Simulation summary

Task: estimate the DFT-LDA result for hcp cobalt metal in P6_3/mmc.
Answer: magnetic moment 1.5 μB per atom
When it is measured, the saturation moment per atom is 1.71 μB (hexagonal, low temperature).

Q: What does r2SCAN meta-GGA give for CaRuO2Se in P4/mmm (at 10 GPa) (remark: doubtful)?
A: The magnetic moment is 0.2 μB per atom.

Task: estimate the DFT (PBE) result for IrCo2Ni in P4/mmm (at 8 GPa) (remark: doubtful).
Answer: magnetic moment 1.0 μB per atom

Q: What does DFT (PBE) give for zircon-type thulium orthovanadate (+2% uniaxial strain along [110], other dimensions held)?
A: The magnetic moment is 0.3 μB per atom.

Q: What does WC give for the Pd-Pt-Ni compound Pd2PtNi5 in Cmmm?
A: The magnetic moment is 0.5 μB per atom.

Q: What does rSCAN give for K6RhCrF12 in R-3m?
A: The magnetic moment is 0.1 μB per atom.

Q: What does LDA+U give for calcium vanadium selenide (Ca3VSe4) in Pm-3m?
A: The magnetic moment is 0.0 μB per atom.

Task: estimate the DFT-LDA result for the Fe-Co-Pd compound Fe4Co3Pd in Im-3m.
Answer: magnetic moment 2.0 μB per atom

Task: estimate the r2SCAN meta-GGA result for Ge2VSbS5 in P3m1.
Answer: magnetic moment 0.2 μB per atom

Q: What does RPBE give for Fe2RuPd in Pmmm (on the lattice of Fe2CoPd)?
A: The magnetic moment is 1.2 μB per atom.

Q: What does r2SCAN meta-GGA give for potassium lanthanum manganese oxide (KLaMnO4) in P4/nmm?
A: The magnetic moment is 0.4 μB per atom.

Task: estimate the DFT (PBEsol) result for MnFeNi in I4mm (+2.25% uniaxial strain along [001], other dimensions held) (remark: not the ground state).
Answer: magnetic moment 1.3 μB per atom

Q: What does vdW-DF give for the Co-Ni-In compound CoNiIn in P3m1?
A: The magnetic moment is 0.4 μB per atom.

Task: estimate the DFT (PBE) result for Lu2MoN2O2 in P-6m2 (at 2.5 GPa).
Answer: magnetic moment 0.1 μB per atom

Q: What does LDA+U give for SbFeSe3 in R3c?
A: The magnetic moment is 0.0 μB per atom.

Q: What does r2SCAN meta-GGA give for CoAl in P3m1?
A: The magnetic moment is 0.8 μB per atom.